| crystal | symmetry | theory | result |
|---|---|---|---|
| Sc3AgO | I4/mcm | r2SCAN meta-GGA | bare conduction-electron plasma energy Ep 1.78 eV; minimum unscreened plasma energy over polarizations 1.56 eV; lowest plasmon energy ħω_pl 8.56 eV; solar-weighted absorptance of an optically thick sample 52 %; luminous transmittance of a 10 nm thick film 32 %; spectral width of the indefinite-permittivity range 0.00 eV |
| Y2SnGe2 | Cmmm, No. 65 | r2SCAN meta-GGA | bare conduction-electron plasma energy Ep 4.47 eV; minimum unscreened plasma energy over polarizations 3.90 eV; lowest plasmon energy ħω_pl 15.19 eV; plasmonic figure of merit −ε′/ε″ at 633 nm 0.01; solar-weighted absorptance of an optically thick sample 42 %; luminous transmittance of a 10 nm thick film 22 % |
| ScPd4In | C2/m | r2SCAN meta-GGA | bare conduction-electron plasma energy Ep 4.64 eV; minimum unscreened plasma energy over polarizations 4.34 eV; plasmonic figure of merit −ε′/ε″ at 633 nm 0.20; solar-weighted absorptance of an optically thick sample 41 %; luminous transmittance of a 10 nm thick film 27 %; spectral width of the indefinite-permittivity range 0.00 eV |
| Mg6IrZn5 | P2/m, No. 10 | r2SCAN meta-GGA | bare conduction-electron plasma energy Ep 5.44 eV; minimum unscreened plasma energy over polarizations 4.21 eV; lowest plasmon energy ħω_pl 12.55 eV; plasmonic figure of merit −ε′/ε″ at 633 nm 1.0; solar-weighted absorptance of an optically thick sample 22 %; luminous transmittance of a 10 nm thick film 18 % |
| TiAgSn | P6_3/mmc, No. 194 | r2SCAN meta-GGA | bare conduction-electron plasma energy Ep 2.04 eV; lowest plasmon energy ħω_pl 13.79 eV; solar-weighted absorptance of an optically thick sample 47 %; luminous transmittance of a 10 nm thick film 27 %; avg. Im ε_inter for λ from 800 to 2500 nm 34 |
| Y3AlN2 | P63/mmc | r2SCAN meta-GGA | bare conduction-electron plasma energy Ep 3.67 eV; minimum unscreened plasma energy over polarizations 1.30 eV; lowest plasmon energy ħω_pl 13.00 eV; plasmonic figure of merit −ε′/ε″ at 633 nm 0.30; solar-weighted absorptance of an optically thick sample 52 %; luminous transmittance of a 10 nm thick film 50 % |
| La3Pd8Zn3 | C2/m, No. 12 | r2SCAN meta-GGA | bare conduction-electron plasma energy Ep 3.48 eV; minimum unscreened plasma energy over polarizations 3.16 eV; lowest plasmon energy ħω_pl 9.31 eV; plasmonic figure of merit −ε′/ε″ at 633 nm 0.01; solar-weighted absorptance of an optically thick sample 43 %; luminous transmittance of a 10 nm thick film 28 % |
| TbPuPBr2 | P3m1, No. 156 | r2SCAN+rVV10 | bare conduction-electron plasma energy Ep 1.68 eV; minimum unscreened plasma energy over polarizations 0.35 eV; lowest plasmon energy ħω_pl 11.93 eV; solar-weighted absorptance of an optically thick sample 70 %; luminous transmittance of a 10 nm thick film 76 %; spectral width of the indefinite-permittivity range 0.01 eV |
| SrAl4 | I4/mmm | r2SCAN meta-GGA | bare conduction-electron plasma energy Ep 4.39 eV; minimum unscreened plasma energy over polarizations 2.45 eV; lowest plasmon energy ħω_pl 12.86 eV; solar-weighted absorptance of an optically thick sample 40 %; luminous transmittance of a 10 nm thick film 13 %; spectral width of the indefinite-permittivity range 0.27 eV |
| SrLaCu2Sb2 | P-3m1, No. 164 | r2SCAN+rVV10 | bare conduction-electron plasma energy Ep 2.41 eV; minimum unscreened plasma energy over polarizations 0.99 eV; lowest plasmon energy ħω_pl 12.65 eV; solar-weighted absorptance of an optically thick sample 59 %; luminous transmittance of a 10 nm thick film 25 %; spectral width of the indefinite-permittivity range 0.21 eV |
| La3Pd3Pt | Imm2, No. 44 | r2SCAN meta-GGA | bare conduction-electron plasma energy Ep 3.14 eV; lowest plasmon energy ħω_pl 10.23 eV; solar-weighted absorptance of an optically thick sample 48 %; luminous transmittance of a 10 nm thick film 26 %; spectral width of the indefinite-permittivity range 0.00 eV; avg. Im ε_inter for λ from 800 to 2500 nm 25 |
| CaMg2Au8 | C2/m, No. 12 | r2SCAN meta-GGA | bare conduction-electron plasma energy Ep 5.37 eV; minimum unscreened plasma energy over polarizations 4.67 eV; plasmonic figure of merit −ε′/ε″ at 633 nm 1.1; solar-weighted absorptance of an optically thick sample 27 %; luminous transmittance of a 10 nm thick film 30 %; spectral width of the indefinite-permittivity range 0.00 eV |
| Sc5Ag4Ga | P4/mmm, No. 123 | r2SCAN meta-GGA | bare conduction-electron plasma energy Ep 4.17 eV; minimum unscreened plasma energy over polarizations 3.22 eV; lowest plasmon energy ħω_pl 11.58 eV; plasmonic figure of merit −ε′/ε″ at 633 nm 0.26; solar-weighted absorptance of an optically thick sample 44 %; luminous transmittance of a 10 nm thick film 42 % |
| Ba2TlIn | Amm2, No. 38 | r2SCAN meta-GGA | bare conduction-electron plasma energy Ep 2.03 eV; minimum unscreened plasma energy over polarizations 1.97 eV; lowest plasmon energy ħω_pl 9.37 eV; solar-weighted absorptance of an optically thick sample 43 %; luminous transmittance of a 10 nm thick film 23 %; spectral width of the indefinite-permittivity range 0.00 eV |
| Y3Zr2N4 | P-3m1, No. 164 | r2SCAN+rVV10 | bare conduction-electron plasma energy Ep 3.16 eV; minimum unscreened plasma energy over polarizations 1.81 eV; lowest plasmon energy ħω_pl 14.03 eV; plasmonic figure of merit −ε′/ε″ at 633 nm 0.46; solar-weighted absorptance of an optically thick sample 44 %; luminous transmittance of a 10 nm thick film 48 % |
| Sc3InO | Pm-3m | r2SCAN meta-GGA | bare conduction-electron plasma energy Ep 3.44 eV; lowest plasmon energy ħω_pl 13.14 eV; interband absorption edge 0.43 eV; solar-weighted absorptance of an optically thick sample 49 %; luminous transmittance of a 10 nm thick film 21 %; avg. Im ε_inter for λ from 800 to 2500 nm 14 |
| Mg4Pd2Sn3 | C2/m, No. 12 | r2SCAN meta-GGA | bare conduction-electron plasma energy Ep 5.18 eV; minimum unscreened plasma energy over polarizations 4.88 eV; lowest plasmon energy ħω_pl 13.27 eV; plasmonic figure of merit −ε′/ε″ at 633 nm 0.38; solar-weighted absorptance of an optically thick sample 32 %; luminous transmittance of a 10 nm thick film 24 % |
| Ba2CaGa3Sn4 | P-4m2, No. 115 | r2SCAN meta-GGA | bare conduction-electron plasma energy Ep 3.81 eV; minimum unscreened plasma energy over polarizations 3.42 eV; lowest plasmon energy ħω_pl 11.24 eV; plasmonic figure of merit −ε′/ε″ at 633 nm 0.15; solar-weighted absorptance of an optically thick sample 41 %; luminous transmittance of a 10 nm thick film 24 % |
| TiNb3V8 | P3m1, No. 156 | r2SCAN meta-GGA | bare conduction-electron plasma energy Ep 2.56 eV; minimum unscreened plasma energy over polarizations 2.25 eV; lowest plasmon energy ħω_pl 10.18 eV; plasmonic figure of merit −ε′/ε″ at 633 nm 0.00; solar-weighted absorptance of an optically thick sample 36 %; luminous transmittance of a 10 nm thick film 12 % |
| Ca3RhSi3 | Cmcm | r2SCAN meta-GGA | bare conduction-electron plasma energy Ep 2.78 eV; minimum unscreened plasma energy over polarizations 1.39 eV; lowest plasmon energy ħω_pl 14.67 eV; solar-weighted absorptance of an optically thick sample 52 %; luminous transmittance of a 10 nm thick film 29 %; spectral width of the indefinite-permittivity range 0.26 eV |
| Y2Cu2Se | R-3m, No. 166 | r2SCAN meta-GGA | bare conduction-electron plasma energy Ep 3.81 eV; minimum unscreened plasma energy over polarizations 2.75 eV; lowest plasmon energy ħω_pl 2.30 eV; transparency window width above the plasmon energy 0.00 eV; plasmonic figure of merit −ε′/ε″ at 633 nm 1.0; solar-weighted absorptance of an optically thick sample 45 % |
| BaCu4Sb2 | R-3m, No. 166 | r2SCAN meta-GGA | bare conduction-electron plasma energy Ep 3.51 eV; minimum unscreened plasma energy over polarizations 2.97 eV; lowest plasmon energy ħω_pl 12.15 eV; solar-weighted absorptance of an optically thick sample 55 %; luminous transmittance of a 10 nm thick film 27 %; spectral width of the indefinite-permittivity range 0.00 eV |
| Ta2NbRh3 | P4/mmm, No. 123 | r2SCAN meta-GGA | bare conduction-electron plasma energy Ep 7.18 eV; minimum unscreened plasma energy over polarizations 6.91 eV; lowest plasmon energy ħω_pl 10.14 eV; solar-weighted absorptance of an optically thick sample 35 %; luminous transmittance of a 10 nm thick film 13 %; spectral width of the indefinite-permittivity range 0.00 eV |
| Zr4InSnN2 | P-6m2 | r2SCAN meta-GGA | bare conduction-electron plasma energy Ep 4.22 eV; minimum unscreened plasma energy over polarizations 2.60 eV; lowest plasmon energy ħω_pl 14.50 eV; solar-weighted absorptance of an optically thick sample 42 %; luminous transmittance of a 10 nm thick film 22 %; spectral width of the indefinite-permittivity range 0.00 eV |